Computed values

| Formula | Space group | System | Functional | Result |
|---|---|---|---|---|
| WTl₂Cl₄Br₂ | C2/m | Cl_Br[0] center, periodic cell with 36 atoms | r²SCAN | density of states N(E) averaged over approximately E_F ± 0.4 eV 0.797 states/eV per atom |
| SnRh₃Sr₂ | R3̄m | Ca_Sr center, 1-in-8 replacement | r²SCAN+SOC | density of states N(E) averaged over approximately E_F ± 0.4 eV 0.595 states/eV per atom |
| CaY8 | I4/mmm | - | r²SCAN | density of states N(E) averaged over approximately E_F ± 0.4 eV 1.659 states/eV per atom |
| Pt₆Ge₃Si | C2/m | Ge_Pt[0] center (next to 3 Ge, 5 Pt and 2 Si), periodic cell with 30 atoms | r²SCAN | density of states N(E) averaged over approximately E_F ± 0.4 eV 0.323 states/eV per atom |
| Ca3Cu3Zn8 | C2/m | Ga substituting for Zn (5-fold site), 1 in 16 | HSE06 | density of states N(E) averaged over approximately E_F ± 0.4 eV 0.355 states/eV per atom |
| Pd₂₀Te₇ | R3̄ | - | HSE03 | density of states N(E) averaged over approximately E_F ± 0.4 eV 0.356 states/eV per atom |
| CuPd₁₄Mn | P4/mmm | - | MS0 | density of states N(E) averaged over approximately E_F ± 0.4 eV 1.099 states/eV per atom; degree of spin polarisation around E_F -10.53 %; largest local spin magnetic moment μ_spin 4.153 μ_B |
| ZrYB₄ | P6/mmm | Zr_Y[0] center, periodic cell with 24 atoms | r²SCAN+SOC | density of states N(E) averaged over approximately E_F ± 0.4 eV 0.178 states/eV per atom |
| GaIn₄Hf₂ | P4/mbm | - | PBEsol | density of states N(E) averaged over approximately E_F ± 0.4 eV 0.471 states/eV per atom |
| Mn2B | I4/mcm | - | OFR2 | density of states N(E) averaged over approximately E_F ± 0.4 eV 0.968 states/eV per atom |
| Mo₄V₁₉ZrSi₈ | I4̄m2 | - | HSE12 | density of states N(E) averaged over approximately E_F ± 0.4 eV 0.639 states/eV per atom |
| Mo₃N₂ | C2/c | - | r²SCAN | density of states N(E) averaged over approximately E_F ± 0.4 eV 0.557 states/eV per atom |
| Mg₂SrBaSi₂ | P4mm | - | MS2 | density of states N(E) averaged over approximately E_F ± 0.4 eV 0.109 states/eV per atom |
| Al₃RuZr₃Ge₂ | P31m | Ga_Ge center, 1-in-6 replacement | BEEF-vdW | density of states N(E) averaged over approximately E_F ± 0.4 eV 0.536 states/eV per atom |
| MnPt5P | P4/mmm | neutral N interstitial, 28-atom cell | PBEsol | density of states N(E) averaged over approximately E_F ± 0.4 eV 0.426 states/eV per atom; degree of spin polarisation around E_F 17.81 %; total spin moment per cell 17.12 μ_B; largest local spin magnetic moment μ_spin 3.912 μ_B |
| Pt₂IrBa₆ | R3̄ | Ca_Ba center, 1-in-24 replacement | r²SCAN+SOC | density of states N(E) averaged over approximately E_F ± 0.4 eV 0.632 states/eV per atom |